otherwise H-terminated Si(001)-(2×1) with rebonded SB steps, reaction H2S(g) → SH* + H* (dissociative adsorption) at two neighbouring rebonded atoms at a step's foot (bare Si and bare Si), in-plane supercell area 4.73 nm²
functional: rev-vdW-DF2//r2SCAN+rVV10
remark: not checked against measurements
adsorption energy of the reactant before it reacts (negative values mean binding): -0.75 eV
product energy referenced to the separated reactants: -2.82 eV

H-covered 4H-SiC(11-20), reaction SiCl2(g) + H* → SiHCl2* (insertion in a surface bond) at a surface Si atom, 1.07 nm² cell
functional: ωB97M-V//r2SCAN+rVV10
remark: not checked against measurements
adsorption energy of the reactant before it reacts (negative values mean binding): -0.52 eV
product energy referenced to the separated reactants: -1.45 eV

adsorbate-free α-Al2O3(0001) surface, reaction AlCl3 → AlCl2* + Cl* (dissociative adsorption), in-plane supercell area 1.37 nm²
functional: ωB97M-V//r2SCAN+rVV10
remark: not checked against measurements
adsorption energy of the reactant before it reacts (negative values mean binding): -5.67 eV

otherwise H-covered Si(001) with a (2×1) reconstruction, reaction H2O(g) → OH* + H* (dissociative adsorption) at the two atoms of one dimer (bare Ge and bare Ge), in-plane supercell area 2.36 nm²
functional: HSE06-D3(BJ)//r2SCAN+rVV10
remark: not checked against measurements
adsorption energy of the reactant before it reacts (negative values mean binding): -0.58 eV
product energy referenced to the separated reactants: -1.39 eV